Computed values

Q: What does DFT-r2SCAN give for the Ti₂WAl (110) surface (space group P4/mmm) (9.1 Å film)?
A: The work function Φ is 4.65 eV.

Task: estimate the DFT-HSE06 result for the CsScGeBr₆ (11-20) surface (space group P312) (3.5 Å film).
Answer: electron affinity χ 3.27 eV

Task: estimate the HISS result for the (001) surface of YPt2Ge (space group Pnma) (8.3 Å film).
Answer: computed bandgap energy 0.00 eV

Q: What does DFT-HSE06 give for Ca2CuO2Cl2 (space group I4/mmm) (remark: doubtful: it includes the strain energy of another functional's geometry)?
A: The ΔEf is -2.09 eV atom⁻¹.

Q: What does BEEF-vdW give for a substitutional Cu impurity at the Cr site in MgCrPd₆ (space group Pmmm) (1 in 4)?
A: The average DOS within approximately ±0.4 eV of the Fermi level is 1.092 states/eV per atom, the electron spin polarization in an energy window around EF is 12.21 %, the total magnetization of the cell is 2.455 Bohr magnetons and the largest atomic spin magnetic moment is 2.980 Bohr magnetons.

Task: estimate the DFT (LDA) result for a two-dimensional structure of ordered SnS₁.₅Se₀.₅ (space group P-1) (1 layer).
Answer: ionization energy 6.69 eV

Task: estimate the BLYP result for Ni5Al3 (space group Pbam) (remark: doubtful: it includes the strain energy of another functional's geometry).
Answer: ΔEf -0.54 eV atom⁻¹

Task: estimate the PBEsol+DMFT result for SrFeB (space group P4/nmm).
Answer: largest persistent d-electron local moment in the paramagnet 0.580 Bohr magnetons, maximum instantaneous local moment of a d shell 1.749 Bohr magnetons and QP mass enhancement 1.667

Q: What does r2SCAN-L give for a substitutional Mn impurity at the Si site in alpha-Pt₂Si (1 in 8) (remark: doubtful: the cell's symmetry or starting geometry may have kept it from a lower structure)?
A: The average DOS within approximately ±0.4 eV of the Fermi level is 0.373 states/eV per atom.

Q: What does DFT-PBEsol give for a (100) thin film of BaRuZnP (about 8 Å thick (on the ordered crystal's own axes), with Os for the outermost Ru)?
A: The computed bandgap energy is 0.00 eV.

Task: estimate the DFT-HSE06 result for a substitutional Ti impurity at the Zr site (site 2 of 2) in CaZr₃N₄ (space group P6₃/mmc) (1 in 18).
Answer: energy of substitution 0.55 eV

Task: estimate the DFT (LDA) result for a neutral vacancy on the Zr sublattice (13-fold site) in Zr₄Co₇Ge₃Si₃ (space group R3m) (34-atom cell, from the pure elements) (remark: doubtful: it includes the strain energy of another functional's geometry).
Answer: ΔEf 4.45 eV